| compound | case | theory | remark | result |
|---|---|---|---|---|
| clean (110) facet of Mo | reaction GaMe3 → GaMe2* + Me* (GaMe3 = trimethylgallium) at a full inhibitor layer of butanethiol (bound by BuSH → C4H9S* + ½ H2; 5.9 per nm²), less one molecule per cell,, 1.54 nm² supercell | r²SCAN+rVV10 | - | transition-state Bader charge of the reacting Ga atom 0.65 e; transition-state Bader charge of the reacting C atom -0.42 e |
| surface-fluorinated β-Ga2O3(010), 11.6 F nm⁻² | ligand transfer F* + SiHCl(CH3)2 → Cl* + SiHF(CH3)2, which hands Cl to a top Ga atom (originally bonded to 3 F and 2 O), 1.37 nm² surface cell | r²SCAN+rVV10 | the surface is metastable, as it has a lower form | transition-state Bader charge of the reacting Ga atom 2.04 e; transition-state Bader charge of the reacting F atom -0.84 e; transition-state Bader charge of the reacting Si atom 2.91 e; transition-state Bader charge of the reacting Cl atom -0.59 e |
| H-terminated GaN(0001) | reaction H* + H* → H2(g) (recombinative desorption) at two neighbouring top atoms (Al-H and Ga-H), three-quarters of the surface atoms H-terminated, A = 1.05 nm² per cell | r²SCAN+rVV10 | - | transition-state Bader charge of the reacting Ga atom 0.69 e; transition-state Bader charge of the reacting Al atom 2.47 e |
| otherwise hydrogen-covered (0001) surface of GaN in its (2 × 2) reconstruction with nitrogen adatoms | reaction SiH3* + H* → SiH4(g) (recombinative desorption) at an adatom and the nearest rest atom (N-SiH3 and Ga-H), 1.05 nm² surface cell | r²SCAN+rVV10 | - | transition-state Bader charge of the reacting Ga atom 1.60 e; transition-state Bader charge of the reacting N atom -1.48 e; transition-state Bader charge of the reacting H atom -0.71 e; transition-state Bader charge of the reacting Si atom 2.75 e |